Simulation summary

The reaction Si-H* + B2H6 → Si-B2H5* + H2 on H-terminated Si$_{0.5}$Ge$_{0.5}$(100)-(2×1) (one H per dimer atom) (surface cell area 1.22 nm², p = 10 Pa) was studied in transition-state theory on optB88-vdW//r2SCAN+rVV10 (remark: r2SCAN+rVV10 missed its lab check on sticking probabilities; an approximate top, which may be no true saddle; one random arrangement of the alloy; with estimated vibrations), where its log10 of the net rate per site in s⁻¹ at 150 °C, ignoring competing reactions equals -15.8, its log10 of the net rate per site in s⁻¹ at 250 °C, ignoring competing reactions equals -12.4, its log10 of the net rate per site in s⁻¹ at 350 °C, ignoring competing reactions equals -10.0 and its log10 of the net rate per site in s⁻¹ at 450 °C, ignoring competing reactions equals -8.3.
The reaction O-H* + Ru(C6H6)(chd) → O-Ru(C6H6)(chd·H)* (Ru(C6H6)(chd) = (benzene)(1,3-cyclohexadiene)ruthenium) on TiN(111), with a full layer of O in the places of the next N, and H on one O in three (0.93 nm² cell, gas at 10 Pa) was studied in transition-state theory on optB88-vdW//r2SCAN+rVV10 (remark: r2SCAN+rVV10 missed its lab check on sticking probabilities; a lower path may exist; the product can fall back, so it assumes a further step that takes 1 s; the saddle may be that of another motion), where its log10 of the net rate per site in s⁻¹ at 150 °C, ignoring competing reactions equals -7.1, its log10 of the net rate per site in s⁻¹ at 250 °C, ignoring competing reactions equals -8.5, its log10 of the net rate per site in s⁻¹ at 350 °C, ignoring competing reactions equals -9.5 and its log10 of the net rate per site in s⁻¹ at 450 °C, ignoring competing reactions equals -10.2.
Within transition-state theory on optB88-vdW//r2SCAN+rVV10, the reaction Mo(C6H6)2 → Mo(C6H6)* + C6H6* on clean distorted cubic-phase TaN(100) (surface cell area 1.54 nm², p = 10 Pa) (remark: r2SCAN+rVV10 missed its lab check on sticking probabilities; a lower, reacted state exists; a structure isn't fully relaxed; crowded by its periodic images; from a constrained structure, not a true saddle; its electronic state is in doubt; the ideal slab's distortion is peculiar to this cell; with estimated vibrations) is found to have a log10 of the net rate per site in s⁻¹ at 150 °C, ignoring competing reactions of 4.2, a log10 of the net rate per site in s⁻¹ at 250 °C, ignoring competing reactions of 4.2, a log10 of the net rate per site in s⁻¹ at 350 °C, ignoring competing reactions of 4.1 and a log10 of the net rate per site in s⁻¹ at 450 °C, ignoring competing reactions of 4.1.
The reaction Si-H* + Hf(NEtMe)4 → Si-NEtMe* + HfH(NEtMe)3 (Hf(NEtMe)4 = tetrakis(ethylmethylamido)hafnium) on α-cristobalite SiO2(101) with 4.9 Si-H per nm² (1.63 nm² cell, gas at 10 Pa) was studied in transition-state theory on ωB97M-V//r2SCAN+rVV10 (remark: r2SCAN+rVV10 missed its lab check on sticking probabilities; an unconfirmed saddle; with estimated vibrations), where its log10 of the net rate per site in s⁻¹ at 150 °C, ignoring competing reactions equals -2.6, its log10 of the net rate per site in s⁻¹ at 250 °C, ignoring competing reactions equals -3.3, its log10 of the net rate per site in s⁻¹ at 350 °C, ignoring competing reactions equals -3.7 and its log10 of the net rate per site in s⁻¹ at 450 °C, ignoring competing reactions equals -4.0.